Computed values

crystal; symmetry; method; result
cubic dinitrogen tetroxide; Im-3; r2SCAN+rVV10; "elastic shear modulus 10 GPa; E-modulus 23 GPa"
intermetallic Li2MgAg; F-43m; r2SCAN; ΔEf -0.15 eV per atom